First-principles data

According to r2SCAN+rVV10, RbBS2 [R-3c] has a m*_DOS (electrons) of 7.5 mₑ, an effective DOS Nc (T = 300 K) of 5.1e+20 cm⁻³, an energy distance from the lowest conduction band to the next of 0.00 eV, an effective mass (holes) of 1.7 mₑ, a hole DOS effective mass of 1.8 mₑ and an effective DOS Nv (T = 300 K) of 6.3e+19 cm⁻³.
At the DFT (r2SCAN) level, CsCmO2 [#194] shows a m*_DOS (electrons) of 1.1 mₑ, an effective DOS Nc (T = 300 K) of 2.9e+19 cm⁻³, an energy separation to the next conduction band of the same spin of 0.00 eV, an effective mass (holes) of 7.2 mₑ, a hole DOS effective mass of 12 mₑ and an effective DOS Nv (T = 300 K) of 9.9e+20 cm⁻³.
According to DFT (r2SCAN), Cs1 O6 Ru1 Te1 [#74] has a m*_DOS (electrons) of 2.7 mₑ, an effective DOS Nc (T = 300 K) of 1.1e+20 cm⁻³, an energy separation to the next conduction band of the same spin of 0.00 eV, an effective mass (holes) of 4.2 mₑ, a hole DOS effective mass of 4.8 mₑ and an effective DOS Nv (T = 300 K) of 2.6e+20 cm⁻³.
According to DFT (r2SCAN), Li2 N4 W1 Zr1 [#31] has a m*_DOS (electrons) of 2.6 mₑ, an effective DOS Nc (T = 300 K) of 1.1e+20 cm⁻³, an energy distance from the lowest conduction band to the next of 0.17 eV, an effective mass (holes) of 1.7 mₑ, a hole DOS effective mass of 4.6 mₑ and an effective DOS Nv (T = 300 K) of 2.5e+20 cm⁻³.
At the r2SCAN+rVV10 level, C6H8Cl2N2O2Zn [#7] shows a m*_DOS (electrons) of 9.6 mₑ, an effective DOS Nc (T = 300 K) of 7.5e+20 cm⁻³, an energy distance from the lowest conduction band to the next of 0.00 eV, an effective mass (holes) of 6.1 mₑ, a hole DOS effective mass of 9.3 mₑ and an effective DOS Nv (T = 300 K) of 7.2e+20 cm⁻³.
At the DFT (r2SCAN) level, Gd1 Na1 O6 Ti2 [#31] shows a m*_DOS (electrons) of 1.4 mₑ, an effective DOS Nc (T = 300 K) of 4.3e+19 cm⁻³, an energy separation to the next conduction band of the same spin of 0.03 eV, an energy of the opposite-spin conduction band minimum above the CBM of 0.02 eV, an effective mass (holes) of 5.2 mₑ and a hole DOS effective mass of 8.9 mₑ.
According to DFT (r2SCAN), La(SeO3)F [P21/m] has a m*_DOS (electrons) of 3.4 mₑ, an effective DOS Nc (T = 300 K) of 1.6e+20 cm⁻³, an energy distance from the lowest conduction band to the next of 0.03 eV, an effective mass (holes) of 2.3 mₑ, a hole DOS effective mass of 3.3 mₑ and an effective DOS Nv (T = 300 K) of 1.5e+20 cm⁻³.
According to r2SCAN+rVV10, Bi2 Ca1 Rb2 Yb1 [#115] has a m*_DOS (electrons) of 0.48 mₑ, an effective DOS Nc (T = 300 K) of 8.3e+18 cm⁻³, an energy distance from the lowest conduction band to the next of 0.75 eV and a ΔE(VB1–VB2) of 0.00 eV.
At the r2SCAN+rVV10 level, C4H3KN2O4 [#15] shows a m*_DOS (electrons) of 7.1 mₑ, an effective DOS Nc (T = 300 K) of 4.7e+20 cm⁻³, an energy distance from the lowest conduction band to the next of 0.00 eV, an effective mass (holes) of 14 mₑ, a hole DOS effective mass of 12 mₑ and an effective DOS Nv (T = 300 K) of 9.9e+20 cm⁻³.
According to DFT (r2SCAN), Hf1 La1 O6 Sb1 [#149] has a m*_DOS (electrons) of 0.57 mₑ, an effective DOS Nc (T = 300 K) of 1.1e+19 cm⁻³, an energy distance from the lowest conduction band to the next of 1.54 eV, an effective mass (holes) of 8.0 mₑ, a hole DOS effective mass of 20 mₑ and an effective DOS Nv (T = 300 K) of 2.2e+21 cm⁻³.
At the DFT (r2SCAN) level, Be2 H8 Mn1 Pu1 [#162] shows a m*_DOS (electrons) of 12 mₑ, an effective DOS Nc (T = 300 K) of 1e+21 cm⁻³, an energy separation to the next conduction band of the same spin of 0.04 eV, an effective mass (holes) of 3.0 mₑ, a hole DOS effective mass of 2.7 mₑ and an effective DOS Nv (T = 300 K) of 1.1e+20 cm⁻³.
According to r2SCAN+rVV10, Mg1 Rb1 S3 Sb1 [#11] has a m*_DOS (electrons) of 1.4 mₑ, an effective DOS Nc (T = 300 K) of 4.2e+19 cm⁻³, an energy distance from the lowest conduction band to the next of 0.62 eV, an effective mass (holes) of 2.1 mₑ, a hole DOS effective mass of 6.7 mₑ and an effective DOS Nv (T = 300 K) of 4.4e+20 cm⁻³.
According to DFT (r2SCAN), K2BaGeO4 [I-4] has a m*_DOS (electrons) of 0.44 mₑ, an effective DOS Nc (T = 300 K) of 7.4e+18 cm⁻³, an energy distance from the lowest conduction band to the next of 2.75 eV, an effective mass (holes) of 9.8 mₑ, a hole DOS effective mass of 18 mₑ and an effective DOS Nv (T = 300 K) of 1.9e+21 cm⁻³.
According to r2SCAN+rVV10, C10H18OS4 [#4] has a m*_DOS (electrons) of 8.4 mₑ, an effective DOS Nc (T = 300 K) of 6.1e+20 cm⁻³, an energy distance from the lowest conduction band to the next of 0.00 eV, an effective mass (holes) of 10 mₑ, a hole DOS effective mass of 7.4 mₑ and an effective DOS Nv (T = 300 K) of 5.1e+20 cm⁻³.
According to DFT (r2SCAN), O3 Ra1 Zr1 [#221] has a m*_DOS (electrons) of 1.8 mₑ, an effective DOS Nc (T = 300 K) of 6e+19 cm⁻³, an energy distance from the lowest conduction band to the next of 0.00 eV, an effective mass (holes) of 2.2 mₑ, a hole DOS effective mass of 9.6 mₑ and an effective DOS Nv (T = 300 K) of 7.4e+20 cm⁻³.
According to r2SCAN+rVV10, K6MnSe4 [P63mc] has a m*_DOS (electrons) of 0.39 mₑ, an effective DOS Nc (T = 300 K) of 6.1e+18 cm⁻³, an energy separation to the next conduction band of the same spin of 1.07 eV, an effective mass (holes) of 5.2 mₑ, a hole DOS effective mass of 7.8 mₑ and an effective DOS Nv (T = 300 K) of 5.5e+20 cm⁻³.